{"formula": "BaIn2O4", "sg": "R-3m, No. 166", "xc": "vdW-DF2", "formation energy from the elements [eV per atom]": -2.06}